* monoclinic SiTe (Cm): hybrid DFT (HSE06) calculated band gap energy E_g of the free-standing monolayer 1.12 eV
* monoclinic AsGe3P2 (C2/m): hybrid DFT (HSE06) calculated band gap energy E_g of the free-standing monolayer 2.41 eV
* triclinic F12Sb2Sr (P-1): hybrid DFT (HSE06) calculated band gap energy E_g of the free-standing monolayer 7.55 eV
* CuMn3Br8 (C2/m): r2SCAN+U+rVV10 calculated band gap energy E_g of the free-standing monolayer 0.33 eV, calculated minimum vertical band gap of the free-standing layer 0.33 eV
* rhombohedral Ag2Br6Zr (R-3): r2SCAN+rVV10 calculated band gap energy E_g of the free-standing monolayer 2.03 eV, calculated minimum vertical band gap of the free-standing layer 2.15 eV
* monoclinic As2O6U (C2/m): hybrid DFT (HSE06) calculated band gap energy E_g of the free-standing monolayer 3.73 eV
* triclinic C22H24La2O16 (P-1): hybrid DFT (HSE06) calculated band gap energy E_g of the free-standing monolayer 5.04 eV
* Sn2S3 (P21/m): hybrid DFT (HSE06) calculated band gap energy E_g of the free-standing monolayer 1.72 eV
* rhombohedral Br8Mg3Zn (R-3m): hybrid DFT (HSE06) calculated band gap energy E_g of the free-standing monolayer 4.98 eV
* monoclinic PtSe4V (Cm): r2SCAN+rVV10 calculated band gap energy E_g of the free-standing monolayer 0.60 eV, calculated lowest spin-allowed direct gap of the isolated layer 0.67 eV, calculated monolayer bandgap with SOC 0.54 eV
* NpCl2F2 (P-1): hybrid DFT (HSE06) calculated band gap energy E_g of the free-standing monolayer 3.35 eV
* trigonal At2Mn (P-3m1): r2SCAN+rVV10 calculated band gap energy E_g of the free-standing monolayer 2.30 eV, calculated minimum vertical band gap of the free-standing layer 2.33 eV, calculated monolayer bandgap with SOC 1.76 eV
* monoclinic Se3V2 (C2/m): r2SCAN+rVV10 calculated band gap energy E_g of the free-standing monolayer 0.43 eV
* monoclinic N3O9Yb (P21/c): hybrid DFT (HSE06) calculated band gap energy E_g of the free-standing monolayer 4.11 eV
* C32H30Mn2N2O10 (P-1): hybrid DFT (HSE06) calculated band gap energy E_g of the free-standing monolayer 2.39 eV
* hexagonal GaS (P-6m2): r2SCAN+rVV10 calculated band gap energy E_g of the free-standing monolayer 2.79 eV, calculated minimum vertical band gap of the free-standing layer 3.25 eV
* BiPaS4 (C2/m): hybrid DFT (HSE06) calculated band gap energy E_g of the free-standing monolayer 2.51 eV
* TiGe2F8 (C2/m): hybrid DFT (HSE06) calculated band gap energy E_g of the free-standing monolayer 4.09 eV
* orthorhombic BiLiOS (Pca21): hybrid DFT (HSE06) calculated band gap energy E_g of the free-standing monolayer 2.12 eV
* CuC6O4N8H4 (P-1): hybrid DFT (HSE06) calculated band gap energy E_g of the free-standing monolayer 3.54 eV
* orthorhombic F5TeTl (Pnma): hybrid DFT (HSE06) calculated band gap energy E_g of the free-standing monolayer 6.00 eV
* InCl3 (C2/m): hybrid DFT (HSE06) calculated band gap energy E_g of the free-standing monolayer 5.40 eV
* hexagonal Se2Zr (P-6m2), layer: kind 1 of 3: r2SCAN+rVV10 calculated band gap energy E_g of the free-standing monolayer 1.08 eV, calculated minimum vertical band gap of the free-standing layer 1.36 eV
* rhombohedral Cl2NiO8 (R-3): hybrid DFT (HSE06) calculated band gap energy E_g of the free-standing monolayer 5.55 eV
* orthorhombic CIrSr2 (Immm): r2SCAN+rVV10 calculated band gap energy E_g of the free-standing monolayer 0.00 eV
* rhombohedral O3SnTi (R-3): hybrid DFT (HSE06) calculated band gap energy E_g of the free-standing monolayer 3.34 eV
* rhombohedral I2Pb2Se (R-3m): hybrid DFT (HSE06) calculated band gap energy E_g of the free-standing monolayer 2.15 eV
* monoclinic Cl6Ti2V (C2/m): hybrid DFT (HSE06) calculated band gap energy E_g of the free-standing monolayer 2.71 eV
* monoclinic C8H4O4Zn (P21/c): hybrid DFT (HSE06) calculated band gap energy E_g of the free-standing monolayer 4.87 eV
* CrGeOS (Amm2): r2SCAN+rVV10 calculated band gap energy E_g of the free-standing monolayer 0.00 eV
* GaAsS4 (P21/c): hybrid DFT (HSE06) calculated band gap energy E_g of the free-standing monolayer 2.97 eV
* KTl2NbO4 (Pmn21): hybrid DFT (HSE06) calculated band gap energy E_g of the free-standing monolayer 4.24 eV